DFT results

When orthorhombic Tl2Cu2SnS4 [Ibam] is calculated with HSE06, the position of the strongest Raman peak above 50 cm⁻¹ (HSE06) is 332 cm⁻¹, the Raman scattering efficiency of the strongest peak above 50 cm⁻¹ (HSE06) is 5574.8 10⁻⁹ per cm and steradian, the HSE06 differential Raman cross section per unit volume summed over all non-LO lines above 50 cm⁻¹ is 10732.3 10⁻⁹ per cm and steradian, the fraction of the total integrated Raman intensity in the strongest peak (HSE06) is 52 % and the HSE06 maximum zone-center phonon frequency without the non-analytical term correction is 354 cm⁻¹. When Zn3BeSe4 [P-43m] is calculated with HSE06, the position of the strongest Raman peak above 50 cm⁻¹ (HSE06) is 99 cm⁻¹, the Raman scattering efficiency of the strongest peak above 50 cm⁻¹ (HSE06) is 259.9 10⁻⁹ per cm and steradian, the HSE06 differential Raman cross section per unit volume summed over all non-LO lines above 50 cm⁻¹ is 464.3 10⁻⁹ per cm and steradian, the fraction of the total integrated Raman intensity in the strongest peak (HSE06) is 56 % and the HSE06 maximum zone-center phonon frequency without the non-analytical term correction is 454 cm⁻¹.